{"formula": "orthorhombic Ta2Zn3Al3", "sg": "Pmmm", "case": "Ag replacing Zn (next to 4 Al, 4 Ta and 4 Zn), 1 out of 12", "xc": "PBEsol", "substitution energy [eV]": 0.16}
{"formula": "trigonal TlMnSbI6", "sg": "P312", "case": "neutral Li in an interstitial position, 27-site supercell", "xc": "HSE06+SOC", "remark": "doubtful: the moment doesn't fit the electron count, so bands are partly filled on this k-mesh", "calculated widest gap near the Fermi level [eV]": 2.000, "net spin moment of the cell [μB]": 15.74, "largest spin moment on one atom [μB]": 4.542, "largest orbital moment on one atom, in size [μB]": 0.014}
{"formula": "cubic Sc8MgZn3Ga4", "sg": "Pm-3m", "xc": "r²SCAN", "formation energy [eV/atom]": -0.52}
{"formula": "cubic Mg3VO4", "sg": "Pm-3m", "case": "neutral O-site vacancy (next to 6 Mg), 32-atom cell, μ_i = μ_i(pure element)", "xc": "PBEsol", "formation energy [eV]": 6.83}